Calculated properties

GGA-PBE predicts that K4LiGaF8 [#12] has a mean bond length between the Ga site and its 6 nearest neighbours of 1.933 Å.